Crystal	System	Functional	Remark	Result
hydroxylated monoclinic HfO2(-111), with 2.3 terminal OH and 2.3 bridging OH per nm²	O atom (in C2F3O2; bonded to C, and to Hf of the surface; one of 2 alike) of reacted CF3COOH (split into C2F3O2 (on Hf) and H (on O)), coverage 0.76 per nm²	r²SCAN ΔSCF on r²SCAN+rVV10 geometries	its lab check passed, but had no case like this; other products may be lower	E_B(O 1s) (adsorbate-free surface E_vac = 0, calibrated to one experimental line) 537.70 eV; ΔBE(O 1s) vs. the substrate peak 2.49 eV; O 1s CLS in the initial-state approximation, relative to the substrate peak 1.37 eV; ΔBE_final(O 1s) vs. substrate peak 1.12 eV
a-Al2O3 with OH coverage of 7.2 nm⁻²	O atom (in CH3O3S; bonded to S, and to Al of the surface) of reacted MeSO3H (split into CH3O3S (on Al) and H (on O)), adsorbed at an areal density of 0.90/nm²	PBEsol ΔSCF on r²SCAN+rVV10 geometries	its lab check passed, but had no case like this; one small patch, and a learned potential made the glass; the surface is metastable, as it has a lower form; other products may be lower	E_B(O 1s) (adsorbate-free surface E_vac = 0, calibrated to one experimental line) 537.74 eV; ΔBE(O 1s) vs. the substrate peak 1.70 eV
monoclinic HfO2(010) sandwiched between Mo(110) electrodes with 5.6 additional O atoms/nm²	O atom (bonded to 2 Hf at 2.23 to 2.28 Å and 3 Mo at 2.27 to 2.47 Å; 1.6 Å into the monoclinic HfO2(010) from the electrode's outer plane) in a stack	r²SCAN ΔSCF	atoms' shifts narrowly missed their lab check; one small model of the interface; the oxide's binding energies are probably too high	O 1s XPS peak position in binding energy (E_F = 0, calibrated to one measured peak) 530.81 eV
clean (110)-oriented RuAl surface	O atom (bonded to C, and to Al and Ru of the surface) of intact adsorbed acetic acid, adsorbed at an areal density of 1.00/nm²	PBEsol ΔSCF on r²SCAN+rVV10 geometries	its lab check passed, but had no case like this	BE(O 1s) relative to the Fermi edge with single-line experimental calibration 531.65 eV
a-SiO2 with OH coverage of 4.1 nm⁻²	O atom (in a molecule with no bond to the surface; bonded to H and C; donating an H bond to O) of intact adsorbed acetic acid, adsorbed at an areal density of 0.69/nm²	r²SCAN ΔSCF on r²SCAN+rVV10 geometries	its lab check passed, but had no case like this; one small patch, and a learned potential made the glass; the surface is metastable, as it has a lower form	E_B(O 1s) (adsorbate-free surface E_vac = 0, calibrated to one experimental line) 539.69 eV; ΔBE(O 1s) vs. the substrate peak 1.48 eV; O 1s CLS in the initial-state approximation, relative to the substrate peak 1.04 eV; ΔBE_final(O 1s) vs. substrate peak 0.44 eV
p(2×1)-O/Mo(110) (0.5 ML, threefold hollow)	surface O atom (bonded to 3 Mo, and to Si of the adsorbate; 0.3 Å above the adsorbate-free surface's top heavy atom) beside the adsorbed product of the step SiMe3(NMe2) → SiMe3* + NMe2*, adsorbed at an areal density of 0.89/nm²	r²SCAN ΔSCF on r²SCAN+rVV10 geometries	its lab check passed, but had no case like this; the product may have lower forms	BE(O 1s) relative to the Fermi edge with single-line experimental calibration 531.36 eV
adsorbate-free Co(0001)	O atom (bonded to 3 Co of the surface) of adsorbed atomic O, adsorbed at an areal density of 1.19/nm²	PBEsol ΔSCF on r²SCAN+rVV10 geometries	-	BE(O 1s) relative to the Fermi edge with single-line experimental calibration 529.76 eV
bare a-InGaZnO4 surface	surface O atom (bonded to Ga and Zn, and to Al of the adsorbate; 1.1 Å below the adsorbate-free surface's top heavy atom) beside reacted AlEt3 (split into C4H10Al (on O) and C2H5 (on Ga)), adsorbed at an areal density of 0.86/nm²	r²SCAN ΔSCF on r²SCAN+rVV10 geometries	its lab check passed, but had no case like this; one small patch, and a learned potential made the glass; other products may be lower	E_B(O 1s) (adsorbate-free surface E_vac = 0, calibrated to one experimental line) 535.92 eV; ΔBE(O 1s) vs. the substrate peak -0.12 eV; O 1s CLS in the initial-state approximation, relative to the substrate peak -0.57 eV; ΔBE_final(O 1s) vs. substrate peak 0.45 eV
bare MgO(100)	surface O atom (bonded to 4 Mg, and to Si of the adsorbate; 0.5 Å above the adsorbate-free surface's top heavy atom) beside intact adsorbed SiH2Cl2, coverage 0.71 per nm²	HSE06 ΔSCF on r²SCAN+rVV10 geometries	its lab check passed, but had no case like this; a bond of the surface opens	E_B(O 1s) (adsorbate-free surface E_vac = 0, calibrated to one experimental line) 535.72 eV; ΔBE(O 1s) vs. the substrate peak 2.03 eV
hydroxylated wurtzite ZnO(0001) with a bridging OH density of 5.6 × 10¹⁴ cm⁻²	surface O atom (bonded to Zn, and to W of the adsorbate; 0.5 Å above the adsorbate-free surface's top heavy atom) beside the adsorbed product of the step O-H* + WF6 → O-WF5* + HF, adsorbed at an areal density of 0.92/nm²	PBEsol ΔSCF on r²SCAN+rVV10 geometries	its lab check passed, but had no case like this; the slab has an unscreened polarization field; the slab's own field lowers the top's lines by roughly 0.2 eV against the substrate's; the product may have lower forms; less sure, as electrons probably drifted into a level that the hole pulls down	E_B(O 1s) (adsorbate-free surface E_vac = 0, calibrated to one experimental line) 533.89 eV; ΔBE(O 1s) vs. the substrate peak 0.36 eV
Si(100)-(2×1), with one H on each dimer atom	O atom (in C2H4O2; bonded to H and C) of reacted acetic acid (inserted into a surface Si-Si bond), coverage 0.85 per nm²	PBEsol ΔSCF on r²SCAN+rVV10 geometries	other products may be lower	E_B(O 1s) (adsorbate-free surface E_vac = 0, calibrated to one experimental line) 537.62 eV
hydroxylated anatase TiO2(001) surface (4.7 terminal OH/nm²)	surface O atom (bonded to Ti; accepting an H bond from N, accepting 2 H bonds from O; 0.3 Å below the adsorbate-free surface's top heavy atom) beside reacted SiMe3(NMe2) (turned into C5H16NSi (with H from the slab, with no bond to the surface)), adsorbed at an areal density of 0.78/nm²	HSE06 ΔSCF on r²SCAN+rVV10 geometries	its lab check passed, but had no case like this; the real surface's full reconstruction is left out; other products may be lower	E_B(O 1s) (adsorbate-free surface E_vac = 0, calibrated to one experimental line) 535.33 eV; ΔBE(O 1s) vs. the substrate peak -0.42 eV
adsorbate-free Al(111)	O atom (in MoO2; bonded to Mo, and to 2 Al of the surface; one of 2 alike) of the adsorbed product of the step MoO2Cl* → MoO2* + Cl* (earlier: MoO2Cl2 dissociates at its bond to Cl), adsorbed at an areal density of 0.91/nm²	RPBE ΔSCF on r²SCAN+rVV10 geometries	its lab check passed, but had no case like this; the product may have lower forms	BE(O 1s) relative to the Fermi edge with single-line experimental calibration 530.12 eV
bare, unpassivated (-111) surface of the monoclinic polymorph of ZrO2	O atom (bonded to H and C, and to Zr of the surface; donating an H bond to O) of intact adsorbed hexafluoroacetylacetone (enol), adsorbed at an areal density of 0.75/nm²	HSE06 ΔSCF on r²SCAN+rVV10 geometries	its lab check passed, but had no case like this; at best metastable, as a reacted form is lower	E_B(O 1s) (adsorbate-free surface E_vac = 0, calibrated to one experimental line) 538.44 eV; ΔBE(O 1s) vs. the substrate peak 3.26 eV
bare CoSi2(111), ending in a Si-Co-Si trilayer	O atom (bonded to C and Al, and to Si of the surface) of intact adsorbed AlMe2(OiPr), coverage 0.91 per nm²	r²SCAN ΔSCF on r²SCAN+rVV10 geometries	its lab check passed, but had no case like this; at best metastable, as a reacted form is lower	BE(O 1s) relative to the Fermi edge with single-line experimental calibration 531.99 eV
clean (100)-oriented TiN surface	O atom (bonded to C, and to Ti of the surface; O-C 1.17 Å, O-surface Ti 2.50 Å) of intact adsorbed tricarbonyl(2,3-dimethylbutadiene)ruthenium, adsorbed at an areal density of 0.86/nm²	r²SCAN ΔSCF on r²SCAN+rVV10 geometries	its lab check passed, but had no case like this	BE(O 1s) relative to the Fermi edge with single-line experimental calibration 533.43 eV
adsorbate-free Ru(0001)	O atom (bonded to H and C) of intact adsorbed EtCOOH, adsorbed at an areal density of 0.99/nm²	PBEsol ΔSCF on r²SCAN+rVV10 geometries	its lab check passed, but had no case like this	BE(O 1s) relative to the Fermi edge with single-line experimental calibration 533.10 eV
bare Rh(111)	O atom (in C5O5W; bonded to C, and to Rh of the surface) of the adsorbed product of the step W(CO)5* → W(CO)4* + CO* (earlier: W(CO)6 dissociates at its bond to CO), coverage 1.01 per nm²	PBEsol ΔSCF on r²SCAN+rVV10 geometries	its lab check passed, but had no case like this; the product may have lower forms	BE(O 1s) relative to the Fermi edge with single-line experimental calibration 531.18 eV
W(110)/a-HfO2/W(110)	O atom (bonded to 3 Hf at 2.04 to 2.27 Å; 3.5 Å into the amorphous HfO2 from the electrode's outer plane) in a stack	PBEsol ΔSCF on r²SCAN geometries	atoms' shifts narrowly missed their lab check; one small model of the interface; the stack has a lower, rebuilt form; the oxide's binding energies are probably too high	O 1s XPS peak position in binding energy (E_F = 0, calibrated to one measured peak) 531.04 eV
m-phase HfO2(001) film between TiN(111) contacts	O atom (bonded to 2 Hf at 1.99 to 2.00 Å and 1 Ti at 2.04 Å; 2.1 Å into the monoclinic HfO2(001) from the electrode's outer plane) in a stack	PBEsol ΔSCF on r²SCAN geometries	atoms' shifts narrowly missed their lab check; one small model of the interface; the oxide's binding energies are probably too high	O 1s XPS peak position in binding energy (E_F = 0, calibrated to one measured peak) 531.14 eV
clean C54-TiSi2(001)	O atom (bonded to N, and to Ti of the surface) of intact adsorbed N2O, adsorbed at an areal density of 0.64/nm²	PBEsol ΔSCF on r²SCAN+rVV10 geometries	its lab check passed, but had no case like this; the thin slab distorts; the surface is metastable, as it has a lower form; at best metastable, as a reacted form is lower	BE(O 1s) relative to the Fermi edge with single-line experimental calibration 531.24 eV
hydroxylated (0001) surface of hexagonal La2O3 with 10.0 OH groups per nm²	-	HSE06 ΔSCF on r²SCAN+rVV10 geometries	its lab check passed, but had no case like this; one of several forms of this termination; the surface is metastable, as it has a lower form; the substrate's O line converged slowly	oxygen 1s ionisation energy (interior line, approx. 6 Å below the surface, relative to vacuum, calibrated against a single measured line) 532.00 eV
SiO2 on (111) silicon	mean line of the regular O atoms inside the amorphous SiO2 in a stack	r²SCAN ΔSCF on HSE06 geometries	one small model of the interface	XPS binding energy of O 1s from the silicon valence-band edge, calibrated to a single measured peak 532.48 eV
gaseous triisopropoxooxovanadium (VO(OiPr)3)	O atom (bonded to V), molecule in vacuo	HSE06 ΔSCF on r²SCAN+rVV10 geometries	its lab check passed, but lacked some of these elements	vacuum-referenced O 1s core-level binding energy calibrated against one experimental peak 536.54 eV; O 1s XPS peak shift in binding energy, referenced to O with 2 bonded H neighbours in H2O vapour -3.36 eV